{"compound": "MnRhIr2", "space_group": "I4/mmm", "method": "DFT (r2SCAN)", "bare conduction-electron plasma energy Ep [eV]": 5.53, "lowest of the three principal unscreened plasma energies [eV]": 4.17, "Q_LSP (−ε′/ε″) at 633 nm": 0.39, "solar-weighted absorptance of an optically thick sample [%]": 28, "visible light transmission (VLT) through a 10 nm film [%]": 11, "bandwidth of hyperbolic dispersion [eV]": 0.00}
{"compound": "LaRh3Sb", "space_group": "Imma", "method": "DFT (r2SCAN)", "bare conduction-electron plasma energy Ep [eV]": 3.56, "lowest of the three principal unscreened plasma energies [eV]": 3.28, "position of the lowest plasmon resonance [eV]": 11.78, "Q_LSP (−ε′/ε″) at 633 nm": 0.17, "solar-weighted absorptance of an optically thick sample [%]": 40, "visible light transmission (VLT) through a 10 nm film [%]": 23}
{"compound": "Ti5Zn", "space_group": "P-62m", "method": "DFT (r2SCAN)", "bare conduction-electron plasma energy Ep [eV]": 1.62, "lowest of the three principal unscreened plasma energies [eV]": 1.40, "position of the lowest plasmon resonance [eV]": 15.66, "Q_LSP (−ε′/ε″) at 633 nm": 0.13, "solar-weighted absorptance of an optically thick sample [%]": 39, "visible light transmission (VLT) through a 10 nm film [%]": 19}
{"compound": "Ca2Pd", "space_group": "I4/mcm", "method": "DFT (r2SCAN)", "bare conduction-electron plasma energy Ep [eV]": 3.56, "lowest of the three principal unscreened plasma energies [eV]": 3.21, "position of the lowest plasmon resonance [eV]": 9.02, "Q_LSP (−ε′/ε″) at 633 nm": 1.7, "solar-weighted absorptance of an optically thick sample [%]": 32, "visible light transmission (VLT) through a 10 nm film [%]": 59}
{"compound": "SrAu4Ga2Sn", "space_group": "R-3m", "method": "DFT (r2SCAN)", "bare conduction-electron plasma energy Ep [eV]": 5.57, "lowest of the three principal unscreened plasma energies [eV]": 2.20, "position of the lowest plasmon resonance [eV]": 11.97, "Q_LSP (−ε′/ε″) at 633 nm": 0.58, "solar-weighted absorptance of an optically thick sample [%]": 28, "visible light transmission (VLT) through a 10 nm film [%]": 17}
{"compound": "MgPd5Pt2", "space_group": "Pbam", "method": "DFT (r2SCAN)", "bare conduction-electron plasma energy Ep [eV]": 4.25, "lowest of the three principal unscreened plasma energies [eV]": 3.86, "Q_LSP (−ε′/ε″) at 633 nm": 0.73, "solar-weighted absorptance of an optically thick sample [%]": 27, "visible light transmission (VLT) through a 10 nm film [%]": 21, "bandwidth of hyperbolic dispersion [eV]": 0.00}
{"compound": "Zn5Ga7", "space_group": "C2/m", "method": "DFT (r2SCAN)", "bare conduction-electron plasma energy Ep [eV]": 7.16, "lowest of the three principal unscreened plasma energies [eV]": 5.40, "position of the lowest plasmon resonance [eV]": 13.26, "Q_LSP (−ε′/ε″) at 633 nm": 1.2, "solar-weighted absorptance of an optically thick sample [%]": 16, "visible light transmission (VLT) through a 10 nm film [%]": 10}
{"compound": "Zr6SiBi2", "space_group": "P-62m", "method": "DFT (r2SCAN)", "bare conduction-electron plasma energy Ep [eV]": 1.80, "lowest of the three principal unscreened plasma energies [eV]": 1.75, "position of the lowest plasmon resonance [eV]": 16.70, "Q_LSP (−ε′/ε″) at 633 nm": 0.16, "solar-weighted absorptance of an optically thick sample [%]": 46, "visible light transmission (VLT) through a 10 nm film [%]": 30}
{"compound": "SrAu4Si2", "space_group": "Cmmm", "method": "DFT (r2SCAN)", "bare conduction-electron plasma energy Ep [eV]": 5.85, "lowest of the three principal unscreened plasma energies [eV]": 5.54, "position of the lowest plasmon resonance [eV]": 12.85, "Q_LSP (−ε′/ε″) at 633 nm": 0.02, "solar-weighted absorptance of an optically thick sample [%]": 39, "visible light transmission (VLT) through a 10 nm film [%]": 29}
{"compound": "Sc3Mg3Ag2", "space_group": "Pmmm", "method": "DFT (r2SCAN)", "bare conduction-electron plasma energy Ep [eV]": 3.72, "lowest of the three principal unscreened plasma energies [eV]": 3.42, "position of the lowest plasmon resonance [eV]": 11.65, "Q_LSP (−ε′/ε″) at 633 nm": 0.30, "solar-weighted absorptance of an optically thick sample [%]": 41, "visible light transmission (VLT) through a 10 nm film [%]": 35}
{"compound": "Sr2PtAg3", "space_group": "Cm", "method": "DFT (r2SCAN)", "bare conduction-electron plasma energy Ep [eV]": 3.78, "lowest of the three principal unscreened plasma energies [eV]": 3.41, "position of the lowest plasmon resonance [eV]": 7.12, "Q_LSP (−ε′/ε″) at 633 nm": 0.16, "solar-weighted absorptance of an optically thick sample [%]": 45, "visible light transmission (VLT) through a 10 nm film [%]": 34}
{"compound": "Y2AgAl", "space_group": "Pmma", "method": "DFT (r2SCAN)", "bare conduction-electron plasma energy Ep [eV]": 3.18, "lowest of the three principal unscreened plasma energies [eV]": 2.95, "position of the lowest plasmon resonance [eV]": 12.32, "Q_LSP (−ε′/ε″) at 633 nm": 0.01, "solar-weighted absorptance of an optically thick sample [%]": 45, "visible light transmission (VLT) through a 10 nm film [%]": 25}
{"compound": "Y8C3OSe4", "space_group": "R-3m", "method": "DFT (r2SCAN)", "bare conduction-electron plasma energy Ep [eV]": 3.40, "lowest of the three principal unscreened plasma energies [eV]": 2.94, "position of the lowest plasmon resonance [eV]": 1.25, "extent of the optically clear region above the plasmon energy [eV]": 0.28, "solar-weighted absorptance of an optically thick sample [%]": 66, "visible light transmission (VLT) through a 10 nm film [%]": 51}
{"compound": "YRhGa4", "space_group": "Pmma", "method": "DFT (r2SCAN)", "bare conduction-electron plasma energy Ep [eV]": 3.02, "lowest of the three principal unscreened plasma energies [eV]": 2.83, "position of the lowest plasmon resonance [eV]": 14.64, "solar-weighted absorptance of an optically thick sample [%]": 42, "visible light transmission (VLT) through a 10 nm film [%]": 14, "bandwidth of hyperbolic dispersion [eV]": 0.00}
{"compound": "Nb2WMn", "space_group": "P4/mmm", "method": "DFT (r2SCAN)", "bare conduction-electron plasma energy Ep [eV]": 5.42, "lowest of the three principal unscreened plasma energies [eV]": 5.07, "position of the lowest plasmon resonance [eV]": 15.61, "Q_LSP (−ε′/ε″) at 633 nm": 0.22, "solar-weighted absorptance of an optically thick sample [%]": 34, "visible light transmission (VLT) through a 10 nm film [%]": 16}
{"compound": "Ni2RuInB", "space_group": "P4/mmm", "method": "DFT (r2SCAN)", "bare conduction-electron plasma energy Ep [eV]": 2.41, "lowest of the three principal unscreened plasma energies [eV]": 2.27, "position of the lowest plasmon resonance [eV]": 15.31, "Q_LSP (−ε′/ε″) at 633 nm": 0.16, "solar-weighted absorptance of an optically thick sample [%]": 46, "visible light transmission (VLT) through a 10 nm film [%]": 27}
{"compound": "CaZn4Ge3", "space_group": "P4/mmm", "method": "DFT (r2SCAN)", "bare conduction-electron plasma energy Ep [eV]": 3.20, "lowest of the three principal unscreened plasma energies [eV]": 2.90, "position of the lowest plasmon resonance [eV]": 14.22, "solar-weighted absorptance of an optically thick sample [%]": 45, "visible light transmission (VLT) through a 10 nm film [%]": 17, "bandwidth of hyperbolic dispersion [eV]": 0.00}
{"compound": "Sc2ZnGa3", "space_group": "P3m1", "method": "DFT (r2SCAN)", "bare conduction-electron plasma energy Ep [eV]": 3.28, "lowest of the three principal unscreened plasma energies [eV]": 1.85, "position of the lowest plasmon resonance [eV]": 14.44, "solar-weighted absorptance of an optically thick sample [%]": 45, "visible light transmission (VLT) through a 10 nm film [%]": 22, "bandwidth of hyperbolic dispersion [eV]": 0.00}
{"compound": "MgInSn", "space_group": "P2/m", "method": "DFT (r2SCAN)", "bare conduction-electron plasma energy Ep [eV]": 8.33, "lowest of the three principal unscreened plasma energies [eV]": 7.56, "position of the lowest plasmon resonance [eV]": 12.30, "Q_LSP (−ε′/ε″) at 633 nm": 2.2, "solar-weighted absorptance of an optically thick sample [%]": 13, "visible light transmission (VLT) through a 10 nm film [%]": 19}
{"compound": "IrInSn2", "space_group": "Cmcm", "method": "DFT (r2SCAN)", "bare conduction-electron plasma energy Ep [eV]": 3.27, "lowest of the three principal unscreened plasma energies [eV]": 2.56, "position of the lowest plasmon resonance [eV]": 14.78, "solar-weighted absorptance of an optically thick sample [%]": 44, "visible light transmission (VLT) through a 10 nm film [%]": 16, "bandwidth of hyperbolic dispersion [eV]": 0.00}
{"compound": "Ca3LaS4", "space_group": "Cmmm", "method": "DFT (r2SCAN)", "bare conduction-electron plasma energy Ep [eV]": 3.30, "lowest of the three principal unscreened plasma energies [eV]": 3.07, "position of the lowest plasmon resonance [eV]": 1.45, "interband absorption edge [eV]": 1.71, "extent of the optically clear region above the plasmon energy [eV]": 0.27, "solar-weighted absorptance of an optically thick sample [%]": 70}
{"compound": "Au3Sb", "space_group": "Pm-3m", "method": "DFT (r2SCAN)", "bare conduction-electron plasma energy Ep [eV]": 7.12, "position of the lowest plasmon resonance [eV]": 12.89, "Q_LSP (−ε′/ε″) at 633 nm": 0.50, "solar-weighted absorptance of an optically thick sample [%]": 30, "visible light transmission (VLT) through a 10 nm film [%]": 18, "average interband ε₂ between 800 and 2500 nm": 26}
{"compound": "YScRuRh", "space_group": "F-43m", "method": "DFT (r2SCAN)", "bare conduction-electron plasma energy Ep [eV]": 5.84, "position of the lowest plasmon resonance [eV]": 11.63, "Q_LSP (−ε′/ε″) at 633 nm": 0.40, "solar-weighted absorptance of an optically thick sample [%]": 41, "visible light transmission (VLT) through a 10 nm film [%]": 41, "average interband ε₂ between 800 and 2500 nm": 33}
{"compound": "RhGa2Sn", "space_group": "Cmcm", "method": "DFT (r2SCAN)", "bare conduction-electron plasma energy Ep [eV]": 4.73, "lowest of the three principal unscreened plasma energies [eV]": 4.10, "position of the lowest plasmon resonance [eV]": 15.28, "Q_LSP (−ε′/ε″) at 633 nm": 0.06, "solar-weighted absorptance of an optically thick sample [%]": 38, "visible light transmission (VLT) through a 10 nm film [%]": 16}
{"compound": "RuRh2Pt", "space_group": "I-4m2", "method": "DFT (r2SCAN)", "bare conduction-electron plasma energy Ep [eV]": 7.75, "lowest of the three principal unscreened plasma energies [eV]": 7.03, "position of the lowest plasmon resonance [eV]": 8.88, "Q_LSP (−ε′/ε″) at 633 nm": 0.87, "solar-weighted absorptance of an optically thick sample [%]": 18, "visible light transmission (VLT) through a 10 nm film [%]": 9}
{"compound": "BaAuZn", "space_group": "C2/m", "method": "DFT (r2SCAN)", "bare conduction-electron plasma energy Ep [eV]": 3.61, "lowest of the three principal unscreened plasma energies [eV]": 2.79, "position of the lowest plasmon resonance [eV]": 7.43, "Q_LSP (−ε′/ε″) at 633 nm": 0.46, "solar-weighted absorptance of an optically thick sample [%]": 39, "visible light transmission (VLT) through a 10 nm film [%]": 36}
{"compound": "La4SnAsTe2", "space_group": "P2/m", "method": "r²SCAN+rVV10", "bare conduction-electron plasma energy Ep [eV]": 3.02, "lowest of the three principal unscreened plasma energies [eV]": 2.95, "position of the lowest plasmon resonance [eV]": 13.73, "solar-weighted absorptance of an optically thick sample [%]": 66, "visible light transmission (VLT) through a 10 nm film [%]": 46, "bandwidth of hyperbolic dispersion [eV]": 0.00}
{"compound": "La2PtIn", "space_group": "Cmcm", "method": "DFT (r2SCAN)", "bare conduction-electron plasma energy Ep [eV]": 3.21, "lowest of the three principal unscreened plasma energies [eV]": 2.54, "position of the lowest plasmon resonance [eV]": 11.58, "Q_LSP (−ε′/ε″) at 633 nm": 0.29, "solar-weighted absorptance of an optically thick sample [%]": 43, "visible light transmission (VLT) through a 10 nm film [%]": 34}
{"compound": "Sc2MgCSb", "space_group": "P4/mmm", "method": "DFT (r2SCAN)", "bare conduction-electron plasma energy Ep [eV]": 3.43, "lowest of the three principal unscreened plasma energies [eV]": 3.25, "position of the lowest plasmon resonance [eV]": 13.04, "solar-weighted absorptance of an optically thick sample [%]": 58, "visible light transmission (VLT) through a 10 nm film [%]": 36, "bandwidth of hyperbolic dispersion [eV]": 0.00}
{"compound": "niobium ditelluride", "space_group": "Fmm2", "method": "r²SCAN+rVV10", "bare conduction-electron plasma energy Ep [eV]": 1.56, "lowest of the three principal unscreened plasma energies [eV]": 0.95, "position of the lowest plasmon resonance [eV]": 6.86, "interband absorption edge [eV]": 0.56, "solar-weighted absorptance of an optically thick sample [%]": 63, "visible light transmission (VLT) through a 10 nm film [%]": 37}
{"compound": "LaSc2Rh", "space_group": "P4/mmm", "method": "DFT (r2SCAN)", "bare conduction-electron plasma energy Ep [eV]": 4.47, "lowest of the three principal unscreened plasma energies [eV]": 2.17, "position of the lowest plasmon resonance [eV]": 11.53, "Q_LSP (−ε′/ε″) at 633 nm": 0.34, "solar-weighted absorptance of an optically thick sample [%]": 37, "visible light transmission (VLT) through a 10 nm film [%]": 24}
{"compound": "W10Si3B3", "space_group": "Fmm2", "method": "DFT (r2SCAN)", "bare conduction-electron plasma energy Ep [eV]": 4.21, "lowest of the three principal unscreened plasma energies [eV]": 3.90, "Q_LSP (−ε′/ε″) at 633 nm": 0.66, "solar-weighted absorptance of an optically thick sample [%]": 31, "visible light transmission (VLT) through a 10 nm film [%]": 25, "bandwidth of hyperbolic dispersion [eV]": 0.00}